* intermetallic Ti2NbIn2 in C2/m: r²SCAN with spin–orbit coupling m_orb(Ti) for M ∥ [0.72 −0.77 1] -0.021 μB, m_orb(Ti) for M ∥ [0.21 1 0.24] -0.018 μB
* intermetallic La2Mg4FePt in Amm2: DFT-r2SCAN spin-wave exchange stiffness D 779 meV Å², exchange stiffness A 3.5 pJ/m
* Pm-3m YbPd(111) on P63mc CdSe(10-10): r²SCAN+rVV10 interface dipole -2.18 eV
* AsCsF4 in P21: DFT-r2SCAN upper limit of the energy barrier to polarisation reversal 20.0 meV atom⁻¹, potential-well depth of the polar phase (upper limit) 9.9 meV atom⁻¹, nonpolar reference energy per atom above the polar state 9.9 meV atom⁻¹
* intermetallic RhAu2Zn in P4/mmm: DFT-r2SCAN main component V_zz of the EFG tensor at Au 12.2 ×10²¹ V/m², asymmetry parameter of the electric field gradient at Au 0.63, absolute value of the nuclear quadrupole coupling constant of gold 162 MHz, highest nuclear quadrupole resonance frequency of gold 85.9 MHz
* Ag3SSe3V in R3m: HSE06 with spin–orbit coupling (remark: The electrons are so heavy that they may hop rather than move in bands, which the calculation assumes) undoped electrical conductivity over relaxation time at 900 K 0.0015 ×10¹⁸ per Ω m s
* LaO(O2) in Cmcm: GW (G0W0 from r²SCAN) computed fundamental gap including spin–orbit effects 1.58 eV
* SrRh2SnP (strontium rhodium tin phosphide) in P4/nmm: DFT-r2SCAN shear modulus of elasticity 39.7 GPa, tensile modulus 107 GPa, Poisson ratio (ν) 0.35, bulk modulus of elasticity 114 GPa, A^U 0.59
* CsAuSnSe3 (cesium gold tin selenide) in C2/m: r²SCAN+rVV10 main component V_zz of the EFG tensor at Au -51.8 ×10²¹ V/m², asymmetry parameter of the electric field gradient at Au 0.07
* intermetallic Ca2PdAl in R3m: r²SCAN+rVV10 intraband plasma frequency 4.42 eV, r.m.s. Fermi speed 6.10 ×10⁵ m/s, bulk resistivity × electron mean free path 16.7 ×10⁻¹⁶ Ω m², min. plasma freq. 4.12 eV, maximum plasma energy ħω_p 4.57 eV, ρλ product along the best axis 16.2 ×10⁻¹⁶ Ω m²
* intermetallic MoAl5 in P6322, electrons: r²SCAN with spin–orbit coupling (remark: The undoped crystal's own electrons and holes change the coefficient by 10 μV/K or more up to 10²¹ per cm³ at 300 K, up to 10²¹ at 600 K and up to 10²¹ at 900 K, and the second set's often at heavier doping and lower temperature too. Those values hang on the overlap, and on giving electrons and holes the same relaxation time. HSE06 gives these bands no gap) maximum PF/τ at 600 K 0.017 ×10¹⁰ W/(m K² s), maximum PF/τ at 900 K 0.078 ×10¹⁰ W/(m K² s)
* ordered Hf0.875Zr0.125O2 in P1, point defect Al_Hf, Wyck. 1a, frac. coords. 0.53 0.03 0.56, most defect-favoring growth limit: r²SCAN with HSE06 band edges defect formation energy ΔH_D,q (q = 0, E_F = E_V) 2.67 eV, defect formation energy ΔH_D,q (q = -1, E_F = E_V) 3.71 eV
* intermetallic TiNb3 in Fm-3m: DFT-r2SCAN B/G ratio 7.16
* intermetallic Sr3Au in P4/mmm: DFT-r2SCAN g(E_F) 0.55 per eV per atom
* intermetallic La2Ir3Al in R-3m: DFT-r2SCAN absolute value of the nuclear quadrupole coupling constant of iridium 642 MHz, highest nuclear quadrupole resonance frequency of iridium 337 MHz
* GeMnOSe in P4/nmm: r²SCAN with spin–orbit coupling MCA constant 0.16 MJ/m³, MCA energy 0.084 meV per magnetic atom